DFT results

At the rVV10 level, a neutral Mo-on-Nb antisite (site 2 of 2) in MoNb<sub>2</sub>TaS<sub>8</sub> in Pmm2 (24 atoms per supercell) shows a density of states within about 0.4 eV of the Fermi level of 0.588 states/eV per atom.
According to DFT (PBEsol), a substitutional C impurity at the N site (next to 3 Mo and 3 Zr) in MoZrN<sub>2</sub> in Pnma (on 1 of 16 sublattice sites) has a substitution energy of 1.23 eV.
At the HSE06 hybrid DFT level, a neutral vacant Fe site (site 2 of 2) in Fe<sub>3</sub>LaBa<sub>2</sub>O<sub>9</sub> in P-3m1 (supercell size: 45 atoms, reference: pure elements) (remark: doubtful: it includes the strain energy of another functional's geometry) shows a formation energy of 6.12 eV.
At the DFT-LDA level, CuPd<sub>3</sub> in P6<sub>3</sub>/mmc shows a density of states within about 0.2 eV of the Fermi level of 1.087 states/eV per atom, a shear modulus (Hill average) of 59.19 GPa, a Young's modulus (Hill average) of 162.8 GPa, an elastic constant C11 of 319.0 GPa, an elastic constant C12 of 184.0 GPa and an elastic constant C13 of 151.3 GPa.
According to HSEsol, a PtV<sub>11</sub>(001) slab in Immm (18.7 Å thick film) has a density of states within about 0.2 eV of the Fermi level of 0.784 states/eV per atom.
At the DFT (PBEsol) level, Cu<sub>3</sub>CaO<sub>4</sub> in Cmmm shows a density of states within about 0.4 eV of the Fermi level of 0.354 states/eV per atom, a spin polarisation near the Fermi level of 3.14 % and a largest spin moment on one atom of 0.150 μB.
According to DFT (PBEsol), Al<sub>5</sub>NiCo<sub>4</sub> in P4/mmm has a lowest optical phonon at the zone centre (negative if imaginary) of 107.7 cm⁻¹.
According to mBEEF, the (001) surface plane of lead sesquioxide (Pb<sub>2</sub>O<sub>3</sub>) in Pnma (11.7 Å thick film) (remark: doubtful: it includes the strain energy of another functional's geometry) has a surface energy of 0.34 J/m2.
At the r2SCAN meta-GGA level, Bi substituting for Si in Cu3Si in C2/m (1 in 8) shows a lattice constant a of 5.186 Å, a lattice constant b of 5.166 Å, a lattice constant c of 7.706 Å, a mean distance from the doped site to its 12 nearest neighbours of 2.731 Å and a change in volume per atom of 4.726 %.
At the mBEEF level, a SnAuYCa(110) slab in F-43m (12.9 Å thick film) (remark: doubtful: it includes the strain energy of another functional's geometry) shows a surface energy of 0.68 J/m2.
At the r2SCAN meta-GGA level, neutral N in an interstitial position in Pt<sub>5</sub>MnP in P4/mmm (28 atoms per supercell) shows a largest shift of a host atom of 0.130 Å.
According to r2SCAN meta-GGA, the (11-20) surface of Cr2TaNbC4 in R-3m (4.6 Å film) has a mean distance to the nearest neighbour of 2.061 Å, a distance between the film's outermost nuclei of 3.132 Å and a shortest distance between two atoms of 1.987 Å.
According to HSE06@PBE, a Sn<sub>2</sub>Zn<sub>2</sub>GeO<sub>8</sub>(100) slab in C2/m (10.4 Å thick film) has a theoretical band gap of 3.60 eV.
At the MACE-MPA-0 (machine-learned potential) level, Cu<sub>2</sub>CaP<sub>2</sub> in P4/nmm shows a lowest optical phonon at the zone centre (negative if imaginary) of 52.86 cm⁻¹.
At the HSE06 hybrid DFT level, a neutral vacant Ga site in AlGa<sub>2</sub>InAs<sub>4</sub> in Amm2 (supercell size: 64 atoms, reference: pure elements) (remark: doubtful: it includes the strain energy of another functional's geometry) shows a formation energy of 4.25 eV.
At the r2SCAN meta-GGA level, the (001) surface of GdP in Fm-3m (11.3 Å film) shows a density of states within about 0.2 eV of the Fermi level of 0.048 states/eV per atom and a largest spin moment on one atom of 6.795 μB.